{"formula": "Pd2LaBaP2", "sg": "P-3m1", "xc": "r2SCAN-L", "electronic density of states near the Fermi level (within about 0.2 eV) [states/eV per atom]": 0.259}